First-principles data

Compound	Symmetry	Case	Functional	Net magnetic moment [μB/atom]
Ca1 In4 V2	I4/mmm, No. 139	in the unit cell of CaTi2In4	r²SCAN	0.7